{"compound": "CaY₂O₄", "space_group": "Fd3̄m, No. 227", "system": "(100) face, outermost layer half a plane of Ca, subsurface 2 O, from the bulk band edges", "method": "r2SCAN", "EA [eV]": 0.50}
{"compound": "K₃Nb₃O₆(BO₃)₂", "space_group": "P6̄2m, No. 189", "system": "(101̄0) face, outermost layer half a plane of O, subsurface K, from the bulk band edges", "method": "r2SCAN", "EA [eV]": 4.65}
{"compound": "rhodochrosite (MnCO3)", "space_group": "R-3c", "system": "(10-14) surface, ending in O over MnCO, from the bulk band edges", "method": "r²SCAN+U", "EA [eV]": 2.03}
{"compound": "Cu₂CdSnTe₃S", "space_group": "Cm, No. 8", "system": "(010) face, outermost layer Cu, subsurface 2 Te, from the bulk band edges", "method": "HSE06", "EA [eV]": 4.95}
{"compound": "fergusonite LuTaO₄", "space_group": "C2/c, No. 15", "system": "(110) face, outermost layer LuO, subsurface O, from the bulk band edges", "method": "HSE06", "EA [eV]": 0.82}
{"compound": "BaCaO2", "space_group": "Pnma", "system": "(001) surface, ending in O over Ca, from the bulk band edges", "method": "r2SCAN", "EA [eV]": 1.87}
{"compound": "Sr₂Fe₃O₃Se₂", "space_group": "Pbam, No. 55", "system": "(110) face, outermost layer Fe, subsurface O, from the bulk band edges", "method": "r2SCAN", "EA [eV]": 3.49}
{"compound": "BaSi₆N₈", "space_group": "Imm2, No. 44", "system": "(110) face, outermost layer half a plane of Ba, subsurface N, from the bulk band edges", "method": "r2SCAN", "EA [eV]": 0.48}
{"compound": "ScSe2", "space_group": "P-1", "system": "(010) surface, ending in Se over Se and Sc, from the bulk band edges", "method": "HSE06", "EA [eV]": 4.68}
{"compound": "CaTa₂O₆", "space_group": "Pm3̄, No. 200", "system": "(100) face, outermost layer half a plane of CaO₂, subsurface O, from the bulk band edges", "method": "HSE06", "EA [eV]": 3.95}
{"compound": "ZnSbAsO₆", "space_group": "P3̄1c, No. 163", "system": "(101̄2) face, outermost layer 2 O, subsurface O, from the bulk band edges", "method": "r2SCAN", "EA [eV]": 5.83}
{"compound": "wolframite-type GaTaO₄", "system": "(010) face, outermost layer 2 O, subsurface Ga, from the bulk band edges", "method": "HSE06", "EA [eV]": 3.31}
{"compound": "C6H2Cl3OTl", "space_group": "C2/c", "system": "(20-1) surface, ending in HCl (out of TlHOCl) over C, C, Cl (out of HCl), C, C, H (out of HCl), C, C, TlO (out of TlHOCl) and Cl, from the bulk band edges", "method": "HSE06", "EA [eV]": 2.52}
{"compound": "SrPdWO₆", "space_group": "P312, No. 149", "system": "(112̄0) face, outermost layer O, subsurface O, from the bulk band edges", "method": "r2SCAN", "EA [eV]": 5.09}
{"compound": "β-Gd₂B₄O₉", "system": "(010) face, outermost layer O, subsurface Gd, from the bulk band edges", "method": "HSE06", "EA [eV]": -0.24}
{"compound": "Sn(SeO3)2", "space_group": "P21/c", "system": "(10-2) surface, ending in O over O and O, from the bulk band edges", "method": "r2SCAN", "EA [eV]": 4.92}
{"compound": "Ba3Hf2TiO9", "space_group": "P-3m1", "system": "(10-10) surface, ending in half a plane of O over BaHfO, 2 O and BaHfO, from the bulk band edges", "method": "HSE06", "EA [eV]": 2.97}
{"compound": "Y₆CrGe₂S₁₄", "space_group": "P1, No. 1", "system": "(011) face, outermost layer S, subsurface S and Y, from the bulk band edges", "method": "HSE06", "EA [eV]": 3.41}
{"compound": "ordered BaTe₀.₅Se₂.₅", "space_group": "Cm, No. 8", "system": "(001) face, outermost layer 2 Se, subsurface Ba, from the bulk band edges", "method": "HSE06", "EA [eV]": 3.78}
{"compound": "Mg₃Te₂Se", "space_group": "Cc, No. 9", "system": "(010) face, outermost layer Mg, subsurface Te, from the bulk band edges", "method": "HSE06", "EA [eV]": 3.23}
{"compound": "KScMo₂O₈", "space_group": "P3̄m1, No. 164", "system": "(101̄0) face, outermost layer O (out of MoO₂), subsurface MoO (out of MoO₂) and 2 O, from the bulk band edges", "method": "r2SCAN", "EA [eV]": 5.33}
{"compound": "ordered Ga₀.₂₅Al₀.₇₅Sb", "space_group": "P4̄3m, No. 215", "system": "(100) face, outermost layer half a plane of Al, subsurface 2 Sb, from the bulk band edges", "method": "r²SCAN+rVV10", "EA [eV]": 3.84}
{"compound": "BaSr₃Bi₂O", "space_group": "I4mm, No. 107", "system": "(110) face, outermost layer half a plane of Sr, subsurface BaSrBi₂O, from the bulk band edges", "method": "HSE06", "EA [eV]": 1.31}
{"compound": "Sb2O5", "space_group": "C2/c", "system": "(100) surface, ending in O over Sb, from the bulk band edges", "method": "HSE06", "EA [eV]": 6.60}
{"compound": "CuAlTeSe", "space_group": "I2₁2₁2₁, No. 24", "system": "(011) face, outermost layer Te, subsurface Al, from the bulk band edges", "method": "r2SCAN", "EA [eV]": 3.89}
{"compound": "HoBi₂O₄Br", "space_group": "P4/mmm, No. 123", "system": "(102) face, outermost layer O, subsurface O and Bi, from the bulk band edges", "method": "HSE06", "remark": "4f levels left out", "EA [eV]": 4.00}
{"compound": "TlCl₂", "space_group": "I4₁/a, No. 88", "system": "(101) face, outermost layer TlCl, subsurface Cl, from the bulk band edges", "method": "HSE06", "EA [eV]": 4.27}
{"compound": "half-Heusler ZrCoBi", "system": "(111) face, outermost layer Bi, subsurface Co, from the bulk band edges", "method": "r2SCAN", "EA [eV]": 3.70}
{"compound": "BaMn₃(P₂O₇)₂", "space_group": "P2₁/c, No. 14", "system": "(101̄) face, outermost layer half a plane of O, subsurface Mn, half a plane of O, half a plane of O, P, half a plane of O and O, from the bulk band edges", "method": "HSE06", "EA [eV]": 1.41}
{"compound": "Sr₂CaBi₂", "space_group": "P3̄m1, No. 164", "system": "(101̄0) face, outermost layer half a plane of Ca, subsurface SrBi, from the bulk band edges", "method": "HSE06", "EA [eV]": 2.25}
{"compound": "Y₂Cu₂O₅", "space_group": "Pnma, No. 62", "system": "(001) face, outermost layer CuO₂, subsurface Y₂CuO₃, from the bulk band edges", "method": "r2SCAN", "EA [eV]": 3.98}
{"compound": "Ba3CdTa2O9", "space_group": "P-3m1", "system": "(01-12) surface, ending in half a plane of O over BaTa, from the bulk band edges", "method": "HSE06", "EA [eV]": 1.37}